Computed values

- AuTa₄ in #87: r²SCAN+SOC volume 17.8 Å³/atom
- HfSi₆VW in #42: HSE density of states within about 0.2 eV of the Fermi level 0.182 states/eV per atom
- Al₂Ba₂Ga₂S₃Se₅ in #1: GGA-PBEsol bulk modulus 32 GPa
- CaO₄Sc₂ in #227: v2-sregTM hole mass (harmonic mean over directions) 1.580 m_e
- BaLaCu2Sb2 in P-3m1: PET-MAD-S 1.6 (machine-learned potential) (remark: without LO-TO splitting) top optical phonon 182 cm-1
- Al₂GaN₃ in #44, -1% biaxial strain in the (001) plane: GGA-PBEsol (remark: without LO-TO splitting) top optical phonon 725 cm-1
- WAu4 in R-3m: r²SCAN volume 17.1 Å³/atom
- VRuIrGa in F-43m, at 1.5 GPa: GGA-PBEsol volume 13.3 Å³/atom
- Al₃Ga₅N₇Sb in #156: HISS+SOC calculated band gap 0.00 eV
- Al₄InP₅ in #160, +0.5% biaxial strain in the (0001) plane: r²SCAN strain normal to the (0001) plane -0.256 %
- CrB-type VB in Cmcm, -1.2% biaxial strain in the (100) plane: r²SCAN (remark: without LO-TO splitting) top optical phonon 822 cm-1
- C₂SiTi in #115: r²SCAN volume 11.8 Å³/atom
- CuInSn in P21/m: GGA-PBEsol density of states within about 0.2 eV of the Fermi level 0.308 states/eV per atom, shear modulus (Hill average) 22.40 GPa, Young's modulus (Hill average) 60.24 GPa, Drude plasma energy (mean over directions) 6.656 eV, resistivity times mean free path, ρλ (mean over directions) 12.43 10⁻¹⁶ Ω m², Poisson's ratio (Hill average) 0.345
- MoNbNiTa in #216: r²SCAN electron-phonon coupling constant λ 0.993, electrons' mean free path at 300 K 1.971 nm
- Bi₂O₆SrZr in #148, on the lattice of CaBi2ZrO6: HSE calculated smallest direct gap 3.577 eV
- MgRuPdIn in F-43m: r²SCAN calculated band gap 0.00 eV